Calculated properties

## Ta in Fd$\bar{3}$m
HSE06 results
remark: doubtful: it includes the strain energy of another functional's geometry
total energy with respect to the Cccm structure: 12.48 meV/atom